We ran optB88-vdW//r2SCAN+rVV10 on (cyclopentadienyl)tris(dimethylamido)hafnium adsorbed on a full inhibitor layer of octylphosphonic acid (bound by OctPO3H2 → PC8H18O3* + ½ H2; 5.4 per nm²) on clean (110) surface of tungsten (lateral cell area: 1.48 nm²) (remark: not checked against measurements) and found that its energy change on adsorption of the intact molecule (negative if bound) is -0.82 eV.
When substitutional F at the O site in orthorhombic Hf$_{0.5}$Zr$_{0.5}$O$_2$ between TiN(111) electrodes with an excess of 5.6 O per nm² (site bound to 2 Hf and 1 Zr in the o-Hf$_{0.5}$Zr$_{0.5}$O$_2$ layer, 3.8 Å away from the electrode's terminating plane at interface 1, defect density 6.3 × 10¹³ cm⁻²) is calculated with HSE06 (remark: one site in one model; run without spin; only its sign was checked against measurements), the change in electron barrier height, ΔΦ$_B$,n (positive = higher EWF) is -0.14 eV.
When the jump of one solute Al atom into a neighboring Ru vacancy in Ru in P63/mmc (2.64 Å jump with fractional vector 0.33, 0.67, 0.5) is calculated with PBEsol + a wind-force scattering model (remark: the same calculation in r2SCAN missed its lab check; its sign is often wrong in transition metals), the electron-wind parameter K = ρZ_wind for I ∥ jump vector, counted negative when the wind drives the atom along the electron flow is 70 micro-ohm cm.
We ran HSE06 on r2SCAN geometries on a Zn atom (bonded to 4 O at 1.94 to 2.03 Å) in amorphous InGaZnO$_4$ with a low mass density of 4.75 g cm⁻³ (defect-free, melt-quenched sample 4) (remark: such values missed their lab check; a learned potential made the glass) and found that its electric quadrupole interaction constant C_Q(⁶⁷Zn) is 43.2 MHz.
We ran DD-RSH-CAM on a Mo interstitial in A-lanthanum oxide (remark: a lower state may be missing; less sure for a partly filled d or f shell; r2SCAN misplaces the host's 4f levels; a charge may not be stable; the host's gap may be too wide; this method missed its lab check) and found that its trap level E$_t$ − E$_v$ (5+/4+) is 2.29 eV and its trap depth E$_c$ − E$_t$ (5+/4+) is 3.99 eV.
We ran r2SCAN on the nearest metal to an H on metal at an O vacancy holding two H (charge +2) in amorphous In-Ga-Zn-O (In:Ga:Zn = 1:3:2) (remark: such values missed their lab check; a learned potential made the glass; some sites include a lasting rearrangement of the glass) and found that its mean absolute ⁷¹Ga NQCC (C_Q) across 6 sites where that atom is Ga is 13.3 MHz, its absolute ⁷¹Ga C_Q (lowest of 6 sites where that metal is Ga) is 7.3 MHz, its magnitude of the strongest ⁷¹Ga NMR quadrupolar coupling C_Q among 6 such Ga sites is 19.5 MHz and its standard deviation (1σ) of the magnitude of the ⁷¹Ga quadrupolar coupling constant C_Q over 6 sites where that atom is Ga is 4.3 MHz.
When a free-standing (110) film of 8 cation layers cut from monoclinic (P21/c) ZrO2 (with 1 × (O replaced by NH) on each face per 39 Å² cell) is calculated with one-shot HSE06 on r2SCAN+rVV10 orbitals and geometries (remark: not checked against measurements; sensitive to the arrangement of H; the k-mesh can miss a band edge), the electron affinity E$_{vac}$ − E$_C$ (bulk E$_C$, avg. of both faces) is 1.24 eV.
When the band of the Si-O stretch of OH bonded to Si (mixed with the motion of the slab's own bonds; bend of OH bonded to Si; one mode per cell) at the reacting site after the step O-H* + O-SiCl3* → (O)2SiCl2* + HCl (earlier: SiCl4 binds at O-H and loses Cl as HCl) on amorphous SiO$_2$ surface model (OH coverage = 4.1 nm⁻²) (lateral cell size 1.5 nm²) is calculated with PBEsol (remark: not checked against measurements; one small patch, and a learned potential made the glass; the product may have lower forms), the out-of-plane IR intensity per cell is 19 km/mol.
When a substitutional Y impurity at the Al site in alpha-aluminum fluoride is calculated with DD-RSH-CAM (remark: the host's gap may be too wide), the trap level E$_t$ − E$_v$ (1+/0) is 3.38 eV and the trap depth E$_c$ − E$_t$ (1+/0) is 12.14 eV.
We ran r2SCAN on Co substituting for Si at the Σ9 (221)[1-10] symmetric tilt grain boundary in fluorite CoSi2 (one antisite atom per 1.27 nm²) (remark: not checked against measurements; a lower, rearranged form isn't counted; the antisite atom relaxes over 1 Å off that site) and found that its E$_{seg}$ at the most stable segregation site, relative to a substitutional site in bulk CoSi$_2$ (negative if bound) is -0.65 eV.
When 3-hexyne adsorbed on amorphous HfO$_2$ film surface with an areal OH density of 6.7/nm² (lateral cell area: 1.19 nm²) is calculated with rev-vdW-DF2//r2SCAN+rVV10 (remark: not checked against measurements; one patch of a glass that a learned potential made), the energy change on adsorption of the intact molecule (negative if bound) is -0.77 eV.
When the reaction Ga(hfac)2* + Hhfac(g) → Ga(hfac)3* + H* (on O) at a top Ga atom (originally bonded to 3 O) on pristine β-Ga$_2$O$_3$(010) (lateral cell area of 1.37 nm²) is calculated with rev-vdW-DF2//r2SCAN+rVV10 (remark: not checked against measurements; a state may be metastable; crowded by its periodic images; the surface is metastable, as it has a lower form), the ΔE$_{rxn}$ for the ligand-uptake step is -1.67 eV.
We ran HSE06 on K-doped polar orthorhombic ZrO$_2$ (Pca2₁) with K on 6.25% of cation sites and charge-compensating vacancies on 4.69% of O sites (relaxed lattice parameters and positions (zero stress), one Zr$_{30}$K$_2$O$_{61}$ SQS, no configurational averaging) (remark: not checked against measurements; a more distorted form of the stress-free polar phase is lower) and found that its average high-frequency dielectric constant ε$_∞$ is 4.51.
When YRu$_2$Si$_2$ in I4/mmm ((001)-oriented single crystal, current in the (001) plane at 90° to [100], completely diffuse boundary scattering at the surfaces) is calculated with r2SCAN + a Boltzmann size-effect model (remark: not checked against measurements; its bulk resistivity comes from a calculation that missed its lab check), the electrical resistivity as a 5 nm thin film at 295 K is 33.9 micro-ohm cm, the electrical resistivity as a 10 nm thin film at 295 K is 26.5 micro-ohm cm and the electrical resistivity as a 20 nm thin film at 295 K is 22.4 micro-ohm cm.
When Al(N(CH3)2)2Cp adsorbed on Al-terminated θ-CuAl2(001) is calculated with rev-vdW-DF2 (remark: this method missed its lab check on binding energies), the free energy of adsorption with harmonic vibrational contributions at 200 °C and 10 Pa is -0.95 eV, the free energy of adsorption with harmonic vibrational contributions at 300 °C and 10 Pa is -0.62 eV and the free energy of adsorption with harmonic vibrational contributions at 400 °C and 10 Pa is -0.29 eV.
When the reaction Si3H8* → SiH3SiH2SiH2* + H* on Ru/Si-terminated CsCl-type RuSi(110) is calculated with r2SCAN+rVV10//rev-vdW-DF2 (remark: not checked against measurements; an adsorbate has partly split), the reaction energy E$_{rxn}$, non-interacting separate adsorbates is 0.22 eV.